Simulation summary

compound & symmetry & system & method & remark & formation enthalpy [eV per atom] \\
\hline
Ga$_{3}$AlAu$_{2}$Rh$_{4}$Mn$_{2}$Ti$_{4}$ & Fmm2, no. 42 & - & HSE06 hybrid DFT & - & -0.58 \\
Pb4Zn3SnSe4Te4 & C2/m & - & MACE-MPA-0 (machine-learned potential) & - & -0.35 \\
NbSiSb & P4/nmm & - & PET-MAD-S 1.6 (machine-learned potential) & - & -0.45 \\
Nb2Mo3 & R-3m & - & rMS-RPBEl & doubtful: it includes the strain energy of another functional's geometry & -0.12 \\
AsSe$_{2}$ & C2/m, no. 12 & freestanding sheet, 1 layer & rVV10 & - & 0.07 \\
AlZnCuNi & F-43m, no. 216 & - & DFT-LDA & doubtful: it includes the strain energy of another functional's geometry & -0.34 \\
Hf$_{8}$C$_{2}$N$_{3}$ & C2/m, no. 12 & - & r2SCAN meta-GGA & - & -1.22 \\
Zr$_{4}$S$_{3}$OH$_{4}$Br$_{4}$ & R3m, no. 160 & - & revTPSS & doubtful: it includes the strain energy of another functional's geometry & -1.43 \\
Sc$_{3}$Y$_{5}$C$_{2}$N$_{2}$S$_{4}$ & Cm, no. 8 & - & DFT (PBEsol) & - & -1.70 \\
InSbSSe$_{2}$ & P3m1, no. 156 & freestanding sheet, 1 layer & revTPSS & doubtful: it includes the strain energy of another functional's geometry & -0.41 \\
Pb$_{4}$Sr$_{2}$Te$_{3}$Se$_{3}$ & C2/m, no. 12 & - & DFT-LDA & doubtful: it includes the strain energy of another functional's geometry & -0.90 \\
Al$_{2}$CuPtTi$_{2}$ & P-6m2, no. 187 & - & r2SCAN meta-GGA & - & -0.64 \\
Co7Cu & R-3m & - & DFT (PBEsol) & - & 0.04 \\
Pd$_{8}$Pt$_{4}$Ti$_{3}$Zr & I4/mmm, no. 139 & - & DFT (PBEsol) & - & -0.80 \\
CoTaP & Pnma, no. 62 & - & DFT (PBEsol) & - & -0.94 \\
Zn$_{2}$CaCs$_{2}$S$_{4}$ & C2/m, no. 12 & - & r2SCAN+SOC & - & -1.49 \\
strontium fluorotitanate & R-3m, no. 166 & - & r2SCAN+SOC & doubtful: it includes the strain energy of another functional's geometry & -3.93 \\
ordered Zr$_{1.75}$Ti$_{0.25}$Si & Amm2, no. 38 & - & TM & doubtful: it includes the strain energy of another functional's geometry & -0.87 \\
Al$_{2}$In$_{2}$TiHf$_{3}$ & I4mm, no. 107 & - & DFT-LDA & doubtful: it includes the strain energy of another functional's geometry & -0.31 \\
Sb6Se2Te7 & Cm & sheet, 1 layer & r2SCAN+D3(BJ) & - & -0.10 \\
Y2PtGa2 & C2/m & - & HSE06 hybrid DFT & doubtful: it includes the strain energy of another functional's geometry & -1.05 \\
Y2OBr2 & C2/m & - & rVV10 & - & -2.47 \\
PbSr$_{2}$B$_{3}$P$_{3}$O$_{15}$ & C2, no. 5 & - & revTPSS & doubtful: it includes the strain energy of another functional's geometry & -2.49 \\
PtTa2S6 & C2/m & sheet, 1 layer & r2SCAN+D3(BJ) & - & -0.98 \\
Sb2SSeTe & Cm & sheet, 1 layer & r2SCAN+D4 & doubtful: it includes the strain energy of another functional's geometry & -0.16 \\
PtTi$_{6}$Ge$_{2}$ & P-62m, no. 189 & - & r2SCAN+SOC & doubtful: it includes the strain energy of another functional's geometry & -0.67 \\
In$_{5}$AlCo$_{8}$Mn$_{2}$ & P2/m, no. 10 & - & DFT (PBEsol) & - & 0.03 \\
Pt$_{2}$YbB & P6$_{2}$22, no. 180 & - & HSE06 hybrid DFT & doubtful: it includes the strain energy of another functional's geometry & -0.86 \\
ReMoS$_{4}$ & Pm, no. 6 & - & rVV10 & - & -0.70 \\
BiSn$_{2}$Ga$_{2}$ & P4/mbm, no. 127 & - & PET-OMAD-S (machine-learned potential) & - & 0.05 \\
InSr$_{3}$O & P6$_{3}$/mmc, no. 194 & - & r2SCAN meta-GGA & - & -1.46 \\
BiSc$_{3}$Se$_{4}$TeS & Cm, no. 8 & - & LAK & doubtful: it includes the strain energy of another functional's geometry & -1.34 \\